Simulation summary

When MgCuAl (I4mm) is calculated with DFT-PBEsol, the direction-averaged ρλ is 9.138 10⁻¹⁶ Ω m², the basal-plane ρλ is 9.510 10⁻¹⁶ Ω m², the ρ0λ along c is 8.476 10⁻¹⁶ Ω m², the Poisson's ratio (Hill) is 0.325, the longitudinal wave velocity of the polycrystalline aggregate is 5.363 km s⁻¹ and the speed of sound (shear waves, polycrystal) is 2.730 km s⁻¹.
We ran DFT-PBEsol on CuRh2Zn (I-4m2) and found that its direction-averaged ρλ is 10.23 10⁻¹⁶ Ω m², its basal-plane ρλ is 9.338 10⁻¹⁶ Ω m², its ρ0λ along c is 12.66 10⁻¹⁶ Ω m², its Poisson's ratio (Hill) is 0.359, its longitudinal wave velocity of the polycrystalline aggregate is 5.245 km s⁻¹ and its speed of sound (shear waves, polycrystal) is 2.462 km s⁻¹.
When CaCu5 (F-43m) (on the lattice of LaCu5) is calculated with DFT-PBEsol (remark: doubtful: two programs disagree under PBEsol), the direction-averaged ρλ is 12.93 10⁻¹⁶ Ω m².
When LuScSe2 (P4/mmm) is calculated with DFT-PBEsol, the direction-averaged ρλ is 9.566 10⁻¹⁶ Ω m², the basal-plane ρλ is 9.565 10⁻¹⁶ Ω m², the ρ0λ along c is 9.570 10⁻¹⁶ Ω m², the Poisson's ratio (Hill) is 0.318, the longitudinal wave velocity of the polycrystalline aggregate is 4.324 km s⁻¹ and the speed of sound (shear waves, polycrystal) is 2.234 km s⁻¹.
We ran DFT-PBEsol on ScZrZn2 (P4/mmm) and found that its direction-averaged ρλ is 13.77 10⁻¹⁶ Ω m², its basal-plane ρλ is 12.32 10⁻¹⁶ Ω m², its ρ0λ along c is 18.00 10⁻¹⁶ Ω m², its Poisson's ratio (Hill) is 0.312, its longitudinal wave velocity of the polycrystalline aggregate is 5.007 km s⁻¹ and its speed of sound (shear waves, polycrystal) is 2.617 km s⁻¹.
When LaRhP (P-6m2) is calculated with DFT-PBEsol, the direction-averaged ρλ is 12.96 10⁻¹⁶ Ω m², the basal-plane ρλ is 9.737 10⁻¹⁶ Ω m², the ρ0λ along c is 38.31 10⁻¹⁶ Ω m², the Poisson's ratio (Hill) is 0.367, the longitudinal wave velocity of the polycrystalline aggregate is 4.809 km s⁻¹ and the speed of sound (shear waves, polycrystal) is 2.206 km s⁻¹.
When Ta2WAl (Fm-3m) is calculated with DFT-PBEsol, the direction-averaged ρλ is 8.173 10⁻¹⁶ Ω m².
When Nb2SiP (P4mm) is calculated with DFT-PBEsol, the direction-averaged ρλ is 13.75 10⁻¹⁶ Ω m², the basal-plane ρλ is 10.70 10⁻¹⁶ Ω m², the ρ0λ along c is 31.99 10⁻¹⁶ Ω m², the Poisson's ratio (Hill) is 0.266, the longitudinal wave velocity of the polycrystalline aggregate is 6.536 km s⁻¹ and the speed of sound (shear waves, polycrystal) is 3.691 km s⁻¹.
We ran DFT-PBEsol on Lu2InS (R-3m) and found that its direction-averaged ρλ is 17.66 10⁻¹⁶ Ω m², its basal-plane ρλ is 15.87 10⁻¹⁶ Ω m², its ρ0λ along c is 22.80 10⁻¹⁶ Ω m², its Poisson's ratio (Hill) is 0.278, its longitudinal wave velocity of the polycrystalline aggregate is 3.841 km s⁻¹ and its speed of sound (shear waves, polycrystal) is 2.128 km s⁻¹.
We ran DFT-PBEsol on Ir3Zn (P4/mmm) and found that its direction-averaged ρλ is 6.859 10⁻¹⁶ Ω m², its basal-plane ρλ is 6.173 10⁻¹⁶ Ω m², its ρ0λ along c is 8.821 10⁻¹⁶ Ω m², its Poisson's ratio (Hill) is 0.285, its longitudinal wave velocity of the polycrystalline aggregate is 4.965 km s⁻¹ and its speed of sound (shear waves, polycrystal) is 2.722 km s⁻¹.
We ran DFT-PBEsol on Y2SnSe (R-3m) and found that its direction-averaged ρλ is 31.06 10⁻¹⁶ Ω m², its basal-plane ρλ is 26.20 10⁻¹⁶ Ω m², its ρ0λ along c is 49.41 10⁻¹⁶ Ω m², its Poisson's ratio (Hill) is 0.325, its longitudinal wave velocity of the polycrystalline aggregate is 4.119 km s⁻¹ and its speed of sound (shear waves, polycrystal) is 2.099 km s⁻¹.
When PtSiP2 (P-4m2) is calculated with DFT-PBEsol, the direction-averaged ρλ is 19.96 10⁻¹⁶ Ω m², the basal-plane ρλ is 17.49 10⁻¹⁶ Ω m², the ρ0λ along c is 27.85 10⁻¹⁶ Ω m², the Poisson's ratio (Hill) is 0.356, the longitudinal wave velocity of the polycrystalline aggregate is 5.199 km s⁻¹ and the speed of sound (shear waves, polycrystal) is 2.460 km s⁻¹.
When MgMoIr2 (P4/mmm) is calculated with DFT-PBEsol, the direction-averaged ρλ is 7.758 10⁻¹⁶ Ω m², the basal-plane ρλ is 7.915 10⁻¹⁶ Ω m², the ρ0λ along c is 7.460 10⁻¹⁶ Ω m², the Poisson's ratio (Hill) is 0.255, the longitudinal wave velocity of the polycrystalline aggregate is 5.098 km s⁻¹ and the speed of sound (shear waves, polycrystal) is 2.923 km s⁻¹.
When HfGaAl2 (I4/mmm) is calculated with DFT-PBEsol, the direction-averaged ρλ is 15.11 10⁻¹⁶ Ω m², the basal-plane ρλ is 14.36 10⁻¹⁶ Ω m², the ρ0λ along c is 16.86 10⁻¹⁶ Ω m², the Poisson's ratio (Hill) is 0.202, the longitudinal wave velocity of the polycrystalline aggregate is 5.520 km s⁻¹ and the speed of sound (shear waves, polycrystal) is 3.374 km s⁻¹.
We ran DFT-PBEsol on CaLuS2 (R-3m) and found that its direction-averaged ρλ is 15.84 10⁻¹⁶ Ω m², its basal-plane ρλ is 14.20 10⁻¹⁶ Ω m², its ρ0λ along c is 20.61 10⁻¹⁶ Ω m², its Poisson's ratio (Hill) is 0.229, its longitudinal wave velocity of the polycrystalline aggregate is 5.239 km s⁻¹ and its speed of sound (shear waves, polycrystal) is 3.107 km s⁻¹.
When LaPdGa (P-6m2) is calculated with DFT-PBEsol, the direction-averaged ρλ is 11.49 10⁻¹⁶ Ω m², the basal-plane ρλ is 11.37 10⁻¹⁶ Ω m², the ρ0λ along c is 11.76 10⁻¹⁶ Ω m², the Poisson's ratio (Hill) is 0.408, the longitudinal wave velocity of the polycrystalline aggregate is 3.550 km s⁻¹ and the speed of sound (shear waves, polycrystal) is 1.397 km s⁻¹.
We ran DFT-PBEsol on Ca2AuCu (P4/mmm) and found that its direction-averaged ρλ is 9.091 10⁻¹⁶ Ω m², its basal-plane ρλ is 9.110 10⁻¹⁶ Ω m², its ρ0λ along c is 9.051 10⁻¹⁶ Ω m², its Poisson's ratio (Hill) is 0.305, its longitudinal wave velocity of the polycrystalline aggregate is 3.557 km s⁻¹ and its speed of sound (shear waves, polycrystal) is 1.884 km s⁻¹.
When LaAgGa2 (R-3m) is calculated with DFT-PBEsol, the direction-averaged ρλ is 15.40 10⁻¹⁶ Ω m², the basal-plane ρλ is 13.62 10⁻¹⁶ Ω m², the ρ0λ along c is 20.86 10⁻¹⁶ Ω m², the Poisson's ratio (Hill) is 0.295, the longitudinal wave velocity of the polycrystalline aggregate is 4.059 km s⁻¹ and the speed of sound (shear waves, polycrystal) is 2.188 km s⁻¹.
We ran DFT-PBEsol on NbNiGe (I4/mmm) and found that its direction-averaged ρλ is 15.69 10⁻¹⁶ Ω m², its basal-plane ρλ is 19.20 10⁻¹⁶ Ω m², its ρ0λ along c is 11.49 10⁻¹⁶ Ω m², its total-energy difference E − E_P4/nmm is -1.24 meV/atom, its Poisson's ratio (Hill) is 0.292 and its longitudinal wave velocity of the polycrystalline aggregate is 6.153 km s⁻¹.
When TaPt (P4/mmm) is calculated with DFT-PBEsol, the direction-averaged ρλ is 8.412 10⁻¹⁶ Ω m², the basal-plane ρλ is 8.046 10⁻¹⁶ Ω m², the ρ0λ along c is 9.252 10⁻¹⁶ Ω m², the Poisson's ratio (Hill) is 0.293, the longitudinal wave velocity of the polycrystalline aggregate is 4.766 km s⁻¹ and the speed of sound (shear waves, polycrystal) is 2.579 km s⁻¹.
When Zr2BTe (R-3m) is calculated with DFT-PBEsol, the direction-averaged ρλ is 15.92 10⁻¹⁶ Ω m², the basal-plane ρλ is 11.16 10⁻¹⁶ Ω m², the ρ0λ along c is 107.8 10⁻¹⁶ Ω m², the Poisson's ratio (Hill) is 0.234, the longitudinal wave velocity of the polycrystalline aggregate is 5.727 km s⁻¹ and the speed of sound (shear waves, polycrystal) is 3.374 km s⁻¹.
We ran DFT-PBEsol on YTiN2 (R-3m) and found that its direction-averaged ρλ is 11.03 10⁻¹⁶ Ω m², its basal-plane ρλ is 11.95 10⁻¹⁶ Ω m², its ρ0λ along c is 9.555 10⁻¹⁶ Ω m², its Poisson's ratio (Hill) is 0.215, its longitudinal wave velocity of the polycrystalline aggregate is 8.544 km s⁻¹ and its speed of sound (shear waves, polycrystal) is 5.146 km s⁻¹.
We ran DFT-PBEsol on CuAg (I41/amd) and found that its direction-averaged ρλ is 7.487 10⁻¹⁶ Ω m², its basal-plane ρλ is 7.527 10⁻¹⁶ Ω m², its ρ0λ along c is 7.410 10⁻¹⁶ Ω m² and its Poisson's ratio (Hill) is 0.410.
We ran DFT-PBEsol on CaTaN2 (R-3m) and found that its direction-averaged ρλ is 11.26 10⁻¹⁶ Ω m², its basal-plane ρλ is 9.323 10⁻¹⁶ Ω m², its ρ0λ along c is 19.29 10⁻¹⁶ Ω m², its Poisson's ratio (Hill) is 0.206, its longitudinal wave velocity of the polycrystalline aggregate is 6.947 km s⁻¹ and its speed of sound (shear waves, polycrystal) is 4.226 km s⁻¹.